Calculated properties

compound  system  theory  remark  result
Co(CH2CHCH2)(CO)3 adsorbed on Co/Si-terminated CoSi(100)  -  rev-vdW-DF2  some starts fell apart, so it may be short-lived  longest C–C bond in the adsorbed species 1.45 Å; longest C–O bond in the adsorbed species 1.27 Å
gas-phase ion-pair formation e⁻ + Ta(OEt)5 → Ta(OEt)4⁺ + OEt⁻ + e⁻  -  ωB97M-V//ωB97X-D3(BJ)  not checked against measurements  0 K thermochemical limit for the reaction 7.20 eV
amorphous phase of In-Ga-Zn-O with 10:1:1 cation stoichiometry  In atom (with a share of the trapped electrons; neighbours O at 2.12, 2.14, 2.15 and 2.21 Å; nearest metal In at 2.90 Å; 1.83 Å from the defect) at an O vacancy (charge 0; the missing O was bonded to 2 In and 1 Ga; nearest metals In at 1.7 Å, In at 1.8 Å, Ga at 2.2 Å, In at 3.6 Å and Zn at 3.8 Å)  HSE06 ΔSCF on r2SCAN geometries  not checked against measurements; a learned potential made the glass; it may ionize in a larger cell  In 3d core-level binding energy shift relative to the In average in the defect-free film -0.46 eV
clean TiN (100) facet  MoCl5 adsorbed on a full inhibitor layer of pyridine (bound by pyridine → C5H4N* + ½ H2; 4.5 per nm²), less one molecule per cell,, 1.78 nm² cell, gas at 10 Pa  transition-state theory on rev-vdW-DF2//r2SCAN+rVV10  not checked against measurements; with estimated vibrations  log10 of the equilibrium fractional coverage by the intact molecule at 400 °C, ignoring reactions 0.0
Al(N(CH3)2)2Cp adsorbed on Al-terminated Al3Ti(110)  -  detailed balance with unit sticking on r2SCAN+rVV10//rev-vdW-DF2  the same calculation in rev-vdW-DF2 missed its lab check on binding energies  log10 of the desorption rate constant in s⁻¹ at 200 °C -8.4; log10 of the desorption rate constant in s⁻¹ at 300 °C -3.3; log10 of the desorption rate constant in s⁻¹ at 400 °C 0.3
the aqueous cleavage of the Si-N bond of Si(NHSiH3)2(OH)-NHSiH3 (a cluster model of silicon nitride) by two HF  3 further explicit waters, etchant at 1 mol/L, its parts already together, associative path  LC-ωPBE-D3(BJ)/SMD//B3LYP-D4  this method missed its lab check  ΔG(separated reactants → reactant complex) at 25 °C 17.8 kJ mol⁻¹; free energy of TS1 (Si–F formation with H transfer) relative to the isolated reactants at 25 °C 47.1 kJ mol⁻¹; ΔGIM relative to the sum of the isolated reactants (adduct intermediate, T = 25 °C) 5.7 kJ mol⁻¹; G(TS2) − G(separated reactants) for the Si–N bond-breaking step at 25 °C 11.0 kJ mol⁻¹; ΔG(separated reactants → product complex) at 25 °C -44.5 kJ mol⁻¹
pair of neutral P and Ca atoms in vacuum  lowest electronic state found, head-on collision, by centre-of-mass energy  scalar-relativistic Hartree-Fock  not checked against measurements  distance of closest approach at 1000 eV 0.442 Å; distance of closest approach at 3000 eV 0.2828 Å
NiI on a NiSi(010) surface terminated by both Ni and Si atoms (indexed with b < a < c)  -  rev-vdW-DF2  this method missed its lab check  E_form (ref. Ni(s), HI(g), H2(g)) -2.17 eV
gaseous Sn(tBu)(NMe2)  name: (tert-butyl)(dimethylamido)tin  ωB97X-D3(BJ)  -  zero-point energy 5.533 eV
amorphous SiO2 of low density  reaction Si-O + H2O → Si-OH + H-O of one molecule with one Si-O bond, mean over 3 typical bonds  r2SCAN on r2SCAN+rVV10 geometries  the same calculation in r2SCAN+rVV10 missed its lab check on reaction energies; the glass is a bond-switching model  reaction energy relative to the gas-phase molecule and the pristine glass (negative = exothermic) 0.49 eV
silicon–hydrogen bond cleavage in Si(OH)3-H by HF under aqueous conditions  3 further explicit waters, etchant at 1 mol/L, associative path  r2SCAN-D4/SMD//B3LYP-D4  this method missed its lab check; the change with temperature is unreliable  log₁₀(k_TST/s⁻¹) per bond (80 °C, [etchant] = 1 M) 3.9
pair of neutral Y and Xe atoms in vacuum  lowest electronic state found, classical scattering by the repulsive part of the potential, by centre-of-mass energy  scalar-relativistic LDA  not checked against measurements  transport cross section at 100 eV 5.99 Å²; transport cross section at 300 eV 3.60 Å²; transport cross section at 1000 eV 1.91 Å²; transport cross section at 3000 eV 1.02 Å²
SiF3-N(SiH3)2 + H2O reaction in aqueous solution (Si–N cleavage, silicon nitride cluster model)  3 further explicit waters, in pure water, an alternative to the lowest path found, associative path  ωB97M-V/C-PCM//B3LYP-D4  this method missed its lab check; ωB97M-V's Si-N barriers are far below those from measured etch rates  largest free energy barrier at 25 °C measured from the reactants or any preceding minimum 42.5 kJ mol⁻¹
the aqueous cleavage of the Si-O bond of SiF3-OGe(OH)3 (a cluster model of SiGe's oxide) by HF  3 further explicit waters, etchant at 1 mol/L, associative path  ωB97M-V/SMD//B3LYP-D4  this method missed its lab check  ΔG(separated reactants → reactant complex) at 25 °C 16.4 kJ mol⁻¹; ΔG_TS1 relative to the sum of the isolated reactants (Si–F bond making, T = 25 °C) 32.6 kJ mol⁻¹; relative free energy ΔG of the adduct IM1 at 25 °C (separated reactants taken as zero) -7.8 kJ mol⁻¹; free energy of the second transition state (Si–O bond formation and hydrogen transfer) with respect to the isolated reactants at 25 °C 12.9 kJ mol⁻¹; G_rel of intermediate 2 (adduct, 25 °C, reference: reactants at infinite separation) -2.9 kJ mol⁻¹; ΔG‡ for H transfer via TS3 measured from the separated reactants at 25 °C -2.0 kJ mol⁻¹
cubic In2O3  vacancy on the indium sublattice, charge +1, spin 1, on the In site with 6 O at a mean 2.19 Å, about C1 symmetry, nucleus: In with 6 O at 2.11 to 2.23 Å, 2.18 Å from the atom with the most spin  r2SCAN on HSE06 geometries  a lower, rearranged state exists; the state is in doubt  quadrupolar coupling constant CQ of ¹¹⁵In 157 MHz; local spin population from Voronoi analysis -0.007 electrons
pseudomorphic Pd on clean Ti-terminated TiN(111)  2 monolayers  r2SCAN+rVV10  the slab's magnetism may be an artefact  Φ 5.26 eV; shortest interfacial bond length to substrate Ti 2.65 Å; average Bader charge of the first-layer atoms -0.56 e; absolute Hirshfeld spin moment per atom of the top layer 0.00 μB; surface-layer d-band centre with respect to the Fermi level -1.39 eV
Ga2O3 in the amorphous phase  72 Ga atoms, defect-free, quenched sample 4  HSE06 on r2SCAN geometries  such values missed their lab check; a learned potential made the glass  overall mean magnitude of the ⁷¹Ga NMR quadrupolar coupling C_Q 16.6 MHz; ⁷¹Ga QCC C_Q (mean magnitude over the 34 atoms with oxygen coordination number 4) 16.6 MHz; ⁷¹Ga QCC C_Q (mean magnitude over the 33 atoms with oxygen coordination number 5) 16.7 MHz; ⁷¹Ga QCC C_Q (mean magnitude over the 5 atoms with oxygen coordination number 6) 15.7 MHz
isolated Mo adatom at an Ru-alloyed close-packed step edge on Mo(110) (Ru in alternate edge sites)  -  GGA-PBEsol  the same calculation in r2SCAN+rVV10 missed its lab check on barriers; the added element's arrangement is assumed  energy barrier for adatom hops across the upper terrace 0.736 eV; activation energy for adatom hopping along the foot of the step 0.689 eV; energy barrier for an adatom at the upper step edge to hop down to the lower terrace 1.184 eV; Ehrlich–Schwöbel barrier via hopping (saddle-point energy at the step minus that on the terrace) 0.892 eV; push-out barrier for step descent, from the upper edge 0.484 eV; excess energy of the exchange-descent transition state over the terrace-diffusion transition state 0.192 eV
gas-phase reaction Ge(acac)2 → Ge(acac) + acac  acac: acetylacetonato  CCSD(T)//PBE0-D3(BJ)  not checked against measurements  bond dissociation enthalpy, ΔH_298 334.8 kJ mol⁻¹
bare W(110)  reaction MoOCl4 → MoOCl3* + Cl* at a full inhibitor layer of butanal (bound by butanal → C4H7O* + ½ H2; 4.0 per nm²), less one molecule per cell,, 1.48 nm² cell, gas at 10 Pa  transition-state theory on r2SCAN+rVV10  not checked against measurements; from a constrained structure, not a true saddle; the inhibitors move aside, over an unknown barrier; the product can fall back, so it assumes a further step that takes 1 s; with estimated vibrations  log10 of the site-normalized net reaction rate in s⁻¹ at 250 °C, with competing channels neglected 2.3; log10 of the site-normalized net reaction rate in s⁻¹ at 400 °C, with competing channels neglected 1.8; log10 of the site-normalized net reaction rate in s⁻¹ at 550 °C, with competing channels neglected 1.4
the gas-phase dissociative ionization e⁻ + PH2(iPr) → PH2⁺ + iPr + 2 e⁻  -  PBE0-D3(BJ)//ωB97X-D3(BJ)  not checked against measurements  0 K thermochemical limit for the reaction 12.69 eV
the gas-phase dissociative electron attachment e⁻ + GeHF2 → GeF2 + H⁻  -  r2SCAN-D4//ωB97X-D3(BJ)  not checked against measurements  0 K thermochemical limit for the reaction 0.47 eV
amorphous phase of In-Ga-Zn-O with 3:1:1 cation stoichiometry  O atom (bonded to 3 In and 1 Zn at 2.10 to 2.24 Å), defect-free, quenched sample 3  r²SCAN  such values missed their lab check; a learned potential made the glass  ¹⁷O C_Q 2.89 MHz; EFG asymmetry parameter η 0.57
zinc-blende GaP  substitutional oxygen impurity at the phosphorus site, charge 0, spin 1/2, about C3v symmetry, nucleus: P with 4 Ga at 2.36 to 2.38 Å, 8.03 Å from the atom with the most spin, mean of 6 alike  DD-PBE0 on HSE06 geometries  the isotropic part lacks core polarization  isotropic component of the phosphorus-31 hyperfine tensor 9.00 MHz; ³¹P dipolar HFC A_dip (A∥ = A_iso + 2A_dip) 0.87 MHz